Computed values

monoclinic AlB2N3 in Cm, +2.4% biaxial strain parallel to (001), zero out-of-plane strain by rev-vdW-DF2 => conduction-band effective mass 1.50 m₀
monoclinic Mo3WS3Te5 in Pm by DFT (PBEsol) => conduction-band effective mass 0.67 m₀
rock salt KF, under uniaxial strain of +1% in the [001] direction by revPBE+D3(BJ) => conduction-band effective mass 0.56 m₀
monoclinic Cd2Y2RbKAs4 in Cm, +3% biaxial strain parallel to (001), zero out-of-plane strain by DFT (PBE) (remark: doubtful) => conduction-band effective mass 0.26 m₀
schiavinatoite (BNbO4) by DFT (PBEsol) => conduction-band effective mass 5.46 m₀
rhombohedral WSn2SiO8 in R3m, pressurized to 1 GPa by r2SCAN meta-GGA => conduction-band effective mass 0.71 m₀
rhombohedral AlCuAsCl in R3m, +2.4% biaxial strain parallel to (0001), zero out-of-plane strain by PBEsol+U => conduction-band effective mass 0.19 m₀
tetragonal HfSnO4 in P-421m, under uniaxial strain of -1.5% in the [110] direction by r2SCAN+rVV10 => conduction-band effective mass 0.43 m₀
cubic Li2O in Fm-3m by GLLB-SC (remark: doubtful) => conduction-band effective mass 0.58 m₀
cuprite Cu2O by DFT-LDA => conduction-band effective mass 0.95 m₀; vs experiment: electron mass 0.96 m_e
Sn2HfS6 in P-3m1, -1% biaxial strain in the (0001) plane by GLLB-SC => conduction-band effective mass 0.53 m₀
monoclinic ordered GaP0.875Sb0.125 in Cm, under uniaxial strain of +4.5% in the [010] direction by GLLB-SC => conduction-band effective mass 0.18 m₀
cubic perovskite CsCdF3 in Pm-3m by DFT (PBE) => conduction-band effective mass 0.41 m₀
Sn4S5Se3 in R3m by GLLB-SC => conduction-band effective mass 0.39 m₀
RbLi6BiO6 in R-3m by DFT (PBE) => conduction-band effective mass 0.47 m₀
cubic AlCuCs2Cl6 in Fm-3m, using the Cs2CuAlBr6 cell parameters by DFT (PBE) => conduction-band effective mass 0.32 m₀